Simulation summary

* F6NbV (P1, #1): r2SCAN+U crystallographic density D_x 3.70 g cm⁻³
* CrWCl6 (P-62m): r2SCAN+U+rVV10 crystallographic density D_x 3.82 g cm⁻³, energy relative to competing phases 45 meV per atom